At the TASK level, the point defect Se_As in B3As2Sb (I-4m2) (1 in 10) shows a computed width of the largest electronic gap close to EF of 1.033 eV and a computed ε(lowest unoccupied) − ε(highest occupied) of 0.000 eV.

At the HSE06 level, the point defect Cu_i^× in CdZn5SeTe5 (P3m1) (36-atom cell) shows a computed width of the largest electronic gap close to EF of 1.599 eV and a computed ε(lowest unoccupied) − ε(highest occupied) of 0.000 eV.

According to HSE06, the point defect As_Te in Pb4S2SeTe (P-1) (1 in 4) has a computed width of the largest electronic gap close to EF of 0.696 eV and a computed ε(lowest unoccupied) − ε(highest occupied) of 0.000 eV.

At the HSE06 level, the point defect Sc_Y^× in YScIn2N4 (P21/m) (32-atom cell) shows a computed width of the largest electronic gap close to EF of 2.160 eV and a computed ε(lowest unoccupied) − ε(highest occupied) of 2.160 eV.

According to DD-RSH-CAM, As substituting for P in LiBaPO4 (Cc) (1 in 6) has a computed width of the largest electronic gap close to EF of 8.708 eV and a computed ε(lowest unoccupied) − ε(highest occupied) of 8.708 eV.

Experimentally, undoped Sc2S3 (Fddd) has a band gap of 2.8 eV. At the HISS level, the point defect Cu_Sc (site 2 of 2) in Sc2S3 (Fddd) (1 in 16) (remark: doubtful: the moment doesn't fit the electron count, so bands are partly filled on this k-mesh) shows a computed width of the largest electronic gap close to EF of 1.237 eV, a computed ε(lowest unoccupied) − ε(highest occupied) of 0.000 eV, a total magnetic moment per cell of 1.751 μ_B and a max. atomic spin moment ms of 0.536 μ_B.

According to r2SCAN, the point defect Te_S in RbCrS2O8 (P-3) (1 in 6) has a computed width of the largest electronic gap close to EF of 2.482 eV and a computed ε(lowest unoccupied) − ε(highest occupied) of 2.482 eV.

At the HSE06 level, the point defect S_As (site 1 of 3) in In3Ga2AlAs6 (P1) (1 in 18) shows a computed width of the largest electronic gap close to EF of 0.761 eV and a computed ε(lowest unoccupied) − ε(highest occupied) of 0.000 eV.